Computed values

When tetragonal Mg-Mo-Pd compound MgMoPd6 in P4/mmm is calculated with r2SCAN, the mean Bader basin volume (Mg) is 5.5 Å³, the mean Bader basin volume (Mo) is 13.3 Å³ and the mean Bader basin volume (Pd) is 16.9 Å³. We ran r2SCAN on monoclinic Gd5O4(SeO3)2Br3 in C2/m and found that its mean Bader basin volume (Gd) is 14.9 Å³, its mean Bader basin volume (Se) is 14.9 Å³, its mean Bader basin volume (Br) is 35.4 Å³ and its mean Bader basin volume (O) is 13.6 Å³. When triclinic lanthanum neptunium oxide (LaNp4O12) in P-1 is calculated with r²SCAN+U, the mean Bader basin volume (La) is 17.5 Å³, the mean Bader basin volume (Np) is 15.9 Å³ and the mean Bader basin volume (O) is 16.5 Å³. When tetragonal strontium platinum gallium germanide (SrPt2GaGe) in P4/nmm is calculated with r2SCAN, the mean Bader basin volume (Sr) is 17.7 Å³, the mean Bader basin volume (Pt) is 25.0 Å³, the mean Bader basin volume (Ga) is 14.6 Å³ and the mean Bader basin volume (Ge) is 16.6 Å³. When La2ZnAl3 in Fmmm is calculated with r2SCAN, the mean Bader basin volume (La) is 24.4 Å³, the mean Bader basin volume (Zn) is 24.7 Å³ and the mean Bader basin volume (Al) is 24.4 Å³. We ran r²SCAN+rVV10 on C11H8Br3HgN3O in C2/m and found that its mean Bader basin volume (Hg) is 24.3 Å³, its mean Bader basin volume (C) is 9.3 Å³, its mean Bader basin volume (O) is 17.5 Å³, its mean Bader basin volume (N) is 13.8 Å³, its mean Bader basin volume (H) is 6.2 Å³ and its mean Bader basin volume (Br) is 37.7 Å³. When YAuOSe in P4/nmm is calculated with r2SCAN, the mean Bader basin volume (Y) is 13.7 Å³, the mean Bader basin volume (Au) is 20.1 Å³, the mean Bader basin volume (O) is 12.8 Å³ and the mean Bader basin volume (Se) is 26.8 Å³. When orthorhombic lanthanum iridium selenide (LaIrSe3) in Pnma is calculated with r2SCAN, the mean Bader basin volume (La) is 20.9 Å³, the mean Bader basin volume (Ir) is 17.8 Å³ and the mean Bader basin volume (Se) is 24.4 Å³. We ran r²SCAN+rVV10 on trigonal La2NF2 in P-3m1 and found that its mean Bader basin volume (La) is 20.4 Å³, its mean Bader basin volume (N) is 16.9 Å³ and its mean Bader basin volume (F) is 13.3 Å³. We ran r2SCAN on orthorhombic scandium platinum aluminum silicide (Sc2Pt4AlSi) in Amm2 and found that its mean Bader basin volume (Sc) is 10.2 Å³, its mean Bader basin volume (Pt) is 23.0 Å³, its mean Bader basin volume (Al) is 5.6 Å³ and its mean Bader basin volume (Si) is 10.8 Å³. We ran r2SCAN on monoclinic lithium titanium vanadium oxide (LiTiVO5) in C2/c and found that its mean Bader basin volume (Li) is 3.9 Å³, its mean Bader basin volume (Ti) is 6.8 Å³, its mean Bader basin volume (V) is 7.2 Å³ and its mean Bader basin volume (O) is 15.0 Å³. We ran r2SCAN on orthorhombic rubidium nickel plutonium sulfide (RbNiPuS3) in Cmcm and found that its mean Bader basin volume (Rb) is 27.8 Å³, its mean Bader basin volume (Ni) is 13.0 Å³, its mean Bader basin volume (Pu) is 18.8 Å³ and its mean Bader basin volume (S) is 29.7 Å³. When Ca5Mn3Cl16 in Cm is calculated with r²SCAN+U+rVV10, the mean Bader basin volume (Ca) is 13.0 Å³, the mean Bader basin volume (Mn) is 11.5 Å³ and the mean Bader basin volume (Cl) is 32.8 Å³. When orthorhombic barium gallium silicide (BaGa2Si2) in Cmcm is calculated with r2SCAN, the mean Bader basin volume (Ba) is 26.6 Å³, the mean Bader basin volume (Ga) is 21.3 Å³ and the mean Bader basin volume (Si) is 22.7 Å³. We ran r²SCAN+rVV10 on monoclinic C14H18N4 in Pc and found that its mean Bader basin volume (C) is 9.5 Å³, its mean Bader basin volume (H) is 6.4 Å³ and its mean Bader basin volume (N) is 12.7 Å³. When orthorhombic iron aluminum oxide (FeAlO3) in Pnma is calculated with r²SCAN+U, the mean Bader basin volume (Fe) is 7.7 Å³, the mean Bader basin volume (Al) is 3.1 Å³ and the mean Bader basin volume (O) is 11.2 Å³. We ran r2SCAN on NaPb2GaO6 in R3 and found that its mean Bader basin volume (Na) is 7.4 Å³, its mean Bader basin volume (Pb) is 14.7 Å³, its mean Bader basin volume (Ga) is 7.3 Å³ and its mean Bader basin volume (O) is 13.6 Å³. When GeTe in Pmmn is calculated with r²SCAN+rVV10, the mean Bader basin volume (Ge) is 20.4 Å³ and the mean Bader basin volume (Te) is 33.0 Å³. When tetragonal Ta-W-Mo compound Ta5W4Mo in P4/mmm is calculated with r2SCAN, the mean Bader basin volume (Ta) is 14.9 Å³, the mean Bader basin volume (W) is 19.0 Å³ and the mean Bader basin volume (Mo) is 17.7 Å³. When tetragonal thallium vanadium chloride (Tl2VCl6) in I4/mmm is calculated with r²SCAN+U+rVV10, the mean Bader basin volume (Tl) is 28.6 Å³, the mean Bader basin volume (V) is 8.2 Å³ and the mean Bader basin volume (Cl) is 26.6 Å³. We ran r2SCAN on Zr6Co2Zn in Immm and found that its mean Bader basin volume (Zr) is 18.5 Å³, its mean Bader basin volume (Co) is 20.2 Å³ and its mean Bader basin volume (Zn) is 23.8 Å³. When Ag2Au8Zn in C2/m is calculated with r2SCAN, the mean Bader basin volume (Ag) is 15.5 Å³, the mean Bader basin volume (Au) is 18.3 Å³ and the mean Bader basin volume (Zn) is 11.5 Å³. When orthorhombic C18H4F10O6 in Aea2 is calculated with r²SCAN+rVV10, the mean Bader basin volume (C) is 8.0 Å³, the mean Bader basin volume (H) is 5.1 Å³, the mean Bader basin volume (O) is 15.2 Å³ and the mean Bader basin volume (F) is 15.6 Å³. We ran r2SCAN on tetragonal Mg-Ir-Sn compound MgIr2Sn in P4/mmm and found that its mean Bader basin volume (Mg) is 4.9 Å³, its mean Bader basin volume (Ir) is 21.7 Å³ and its mean Bader basin volume (Sn) is 14.8 Å³. When monoclinic rubidium lead oxide (Rb2Pb3O6) in C2/m is calculated with r2SCAN, the mean Bader basin volume (Rb) is 25.5 Å³, the mean Bader basin volume (Pb) is 17.1 Å³ and the mean Bader basin volume (O) is 16.3 Å³. When tetragonal V-Cr-Ni compound VCr2Ni9 in P4/mmm is calculated with r2SCAN, the mean Bader basin volume (V) is 9.0 Å³, the mean Bader basin volume (Cr) is 9.8 Å³ and the mean Bader basin volume (Ni) is 11.5 Å³. When monoclinic K2Mg2Se2S in C2/m is calculated with r²SCAN+rVV10, the mean Bader basin volume (K) is 22.4 Å³, the mean Bader basin volume (Mg) is 6.5 Å³, the mean Bader basin volume (Se) is 47.9 Å³ and the mean Bader basin volume (S) is 39.0 Å³. We ran r2SCAN on tetragonal Mg-Au-Zn compound MgAuZn2 in I-4m2 and found that its mean Bader basin volume (Mg) is 5.6 Å³, its mean Bader basin volume (Au) is 26.1 Å³ and its mean Bader basin volume (Zn) is 15.9 Å³. When orthorhombic Pb2Cu3O2(NO3)2(SeO3)2 in Cmc21 is calculated with r²SCAN+U+rVV10, the mean Bader basin volume (Pb) is 21.5 Å³, the mean Bader basin volume (Cu) is 13.3 Å³, the mean Bader basin volume (N) is 5.9 Å³, the mean Bader basin volume (Se) is 14.4 Å³ and the mean Bader basin volume (O) is 14.3 Å³. When monoclinic C11H14O8 in P21 is calculated with r²SCAN+rVV10, the mean Bader basin volume (C) is 6.9 Å³, the mean Bader basin volume (H) is 6.5 Å³ and the mean Bader basin volume (O) is 15.7 Å³. We ran r2SCAN on orthorhombic europium zinc hydride (EuZnH4) in Pnma and found that its mean Bader basin volume (Eu) is 19.4 Å³, its mean Bader basin volume (Zn) is 14.3 Å³ and its mean Bader basin volume (H) is 8.2 Å³. We ran r²SCAN+rVV10 on Fr2SiTe4 in C2/m and found that its mean Bader basin volume (Fr) is 46.1 Å³, its mean Bader basin volume (Si) is 15.7 Å³ and its mean Bader basin volume (Te) is 49.5 Å³.